First-principles data

Crystal	Symmetry	Method	Real permittivity ε′ at 633 nm	Im(ε) at 633 nm
VFePt6	P4/mmm	DFT-r2SCAN	-14	43
Ca2ZnN	Cmcm	DFT-r2SCAN	1.9	13
Ir5Sn6Bi	I4mm	DFT-r2SCAN	11	23
intermetallic Ca2MgIn	Fm-3m, #225	DFT-r2SCAN	-1.8	23